DFT results

MgO (Fm-3m), C on O's site, in its lowest form at each charge; HSE06 (remark: not checked against measurements); relaxation volume for q = -1, EF at the VBM 9.8 Å3; relaxation volume of the defect with charge -1, electron chemical potential at the CBM -0.6 Å3
α-aluminium oxide, Coᵢ, in its lowest form at each charge; HSE06 (remark: not checked against measurements); relaxation volume for q = +2, EF at the VBM 12.3 Å3; relaxation volume of the defect with charge +2, electron chemical potential at the CBM 28.7 Å3
Pt (Fm-3m), Ta on Pt's site; RPBE (remark: the same calculation in PBEsol missed its lab check); defect relaxation volume 1.5 Å3; biaxial strain coefficient of the formation energy, (111) plane, tensile strain positive -16 meV/%; dE_f/dε (uniaxial stress ∥ [100], tensile ε > 0) -4 meV/%
hcp elemental ruthenium, Ta_Ru-V_Ru associate, in the lowest form on its migration path; RPBE (remark: a rival form or path lies close; the same calculation in PBEsol missed its lab check); defect relaxation volume 0.0 Å3
β-trisilicon tetranitride, Asᵢ, in the lowest form on its migration path; r2SCAN (remark: not checked against measurements); relaxation volume for q = -1, EF at the VBM 6.2 Å3; relaxation volume of the defect with charge -1, electron chemical potential at the CBM 3.9 Å3
WSi2 (I4/mmm), off-center H on W's site; r2SCAN; Ω_rel (supercell size: 225 sites) 0.1 Å3; nearest defect atom–Si distance 1.53 Å; off-center displacement of the H defect atom 1.24 Å; Bader charge of the H defect atom -0.68 e
w-aluminium nitride, V_Al, in its lowest form at each charge; r2SCAN (remark: not checked against measurements); relaxation volume for q = -1, EF at the VBM 3.6 Å3; relaxation volume of the defect with charge -1, electron chemical potential at the CBM -3.1 Å3; strain derivative of the defect formation energy, dE_f/dε, for biaxial tension in the (001) plane, q = -1, EF at the VBM -210 meV/%; strain derivative of the defect formation energy for uniaxial stress along [100] (tensile strain positive), charge state -1, EF at the VBM, minimum over defect orientations -99 meV/%; max. dE_f/dε over orientations (uniaxial stress ∥ [100], tensile ε > 0, q = -1, EF = E_VBM) -63 meV/%
3C-SiC (F-43m), interstitial As, in the lowest form on its migration path; r2SCAN (remark: a rival form or path lies close; not checked against measurements); relaxation volume for q = +1, EF at the VBM 28.1 Å3; relaxation volume of the defect with charge +1, electron chemical potential at the CBM 27.6 Å3